First-principles data

tetragonal La2Pt4AuSb3 (space group P-4m2, no. 115) was studied in r²SCAN, where its 5d orbital population per Au atom (occupied states) equals 9.7, its barycentre of the filled part of the Au 5d band referenced to the Fermi energy equals -4.54 eV, its 5s orbital population per Sb atom (occupied states) equals 1.5, its barycentre of the filled part of the Sb 5s band referenced to the Fermi energy equals -10.39 eV, its 5p orbital population per Sb atom (occupied states) equals 3.4 and its barycentre of the filled part of the Sb 5p band referenced to the Fermi energy equals -4.13 eV.
tetragonal In2Ga2Sn (space group P4/mbm, no. 127) was studied in r²SCAN, where its 5s orbital population per In atom (occupied states) equals 1.3, its barycentre of the filled part of the In 5s band referenced to the Fermi energy equals -4.32 eV, its 5p orbital population per In atom (occupied states) equals 1.5, its barycentre of the filled part of the In 5p band referenced to the Fermi energy equals -3.97 eV, its 4s orbital population per Ga atom (occupied states) equals 1.3 and its barycentre of the filled part of the Ga 4s band referenced to the Fermi energy equals -5.70 eV.
Within r²SCAN, La2AuGa4Al3 (space group P-4m2) is found to have a 5d orbital population per La atom (occupied states) of 2.2, a barycentre of the filled part of the La 5d band referenced to the Fermi energy of -2.69 eV, a 4f orbital population per La atom (occupied states) of 0.2, a barycentre of the filled part of the La 4f band referenced to the Fermi energy of -1.73 eV, a 5d orbital population per Au atom (occupied states) of 9.5 and a barycentre of the filled part of the Au 5d band referenced to the Fermi energy of -5.33 eV.
Within r²SCAN, SrCdP4O12 (space group P21/c) is found to have a 4d orbital population per Cd atom (occupied states) of 10, a centroid of the occupied Cd 4d PDOS (E_VBM = 0) of -5.36 eV, a 3p orbital population per P atom (occupied states) of 1.1, a centroid of the occupied P 3p PDOS (E_VBM = 0) of -5.52 eV, a 2p orbital population per O atom (occupied states) of 5.1 and a centroid of the occupied O 2p PDOS (E_VBM = 0) of -2.67 eV.